Simulation summary

According to r2SCAN, MgCoPtSi2 [Amm2] (m/n superlattice, m = 2, n = 2) has a mean nearest-neighbour (NN) distance of cobalt for a coordination number of 4 of 2.287 Å.